Formula & Symmetry & System & Functional & Remark & Result \\
\hline
wurtzite BeO & P63mc & interstitial H, net spin 1 μB at charge 0 and 0 μB at charge -1 & DD-r2SCAN + one-dimensional multiphonon theory with HSE06 coupling & one charge is never the lowest (negative U); other routes probably dominate; such values missed their lab check badly, and real capture can be far faster & direct multiphonon-emission cross section for valence-band hole capture at 300 K, q = -1 2.1e-21 cm² \\
α-GaN & - & Ca$_{\mathrm{Ga}}$–Be$_{\mathrm{Ga}}$ complex, μ$_{tot}$(q = -1) = 1 μB, μ$_{tot}$(q = -2) = 0 μB & HSE06 + one-dimensional multiphonon theory & the pair isn't bound at some charges; from an extrapolated curve; other routes probably dominate; such values missed their lab check badly, and real capture can be far faster & direct multiphonon-emission cross section for valence-band hole capture at 300 K, q = -2 1.1e-15 cm²; direct multiphonon-emission cross section for valence-band hole capture at 150 K, q = -2 8.9e-16 cm²; direct multiphonon-emission cross section for valence-band hole capture at 450 K, q = -2 1.8e-15 cm²; direct multiphonon hole capture coefficient at 300 K for the defect in charge state -2 1.1e-08 cm³/s; activation energy of the hole capture cross section near 300 K for charge state -2 0.03 eV \\
rutile TiO2 & P42/mnm & Ni on Ti's site, net spin 2 μB at charge +2 and 1 μB at charge +1 & HSE06 + one-dimensional multiphonon theory & the same atoms are lower as another defect; the spin is unsure; one charge is never the lowest (negative U); depends on the cell's size; the host also self-traps holes; from an extrapolated curve; such values missed their lab check badly, and real capture can be far faster & direct multiphonon-emission cross section for valence-band hole capture at 300 K, q = +1 4e-16 cm²; direct multiphonon-emission cross section for valence-band hole capture at 150 K, q = +1 7.7e-17 cm²; direct multiphonon-emission cross section for valence-band hole capture at 450 K, q = +1 8.5e-16 cm²; direct multiphonon hole capture coefficient at 300 K for the defect in charge state +1 2.9e-09 cm³/s; activation energy of the hole capture cross section near 300 K for charge state +1 0.06 eV \\
bixbyite In$_2$O$_3$ & Ia$\bar{3}$, #206 & Na$_{\mathrm{In}}$ center, on In bonded to 6 O at 2.19 Å on average, magnetization 1 μB per cell at charge +1 and 0 μB per cell at charge 0 & DD-r2SCAN + one-dimensional multiphonon theory with HSE06 coupling & the same atoms are lower as another defect; the carrier changes its orbital on the way; other routes probably dominate; such values missed their lab check badly, and real capture can be far faster & electron-capture cross section of the +1 charge state at 300 K, direct multiphonon process 4.1e-18 cm² \\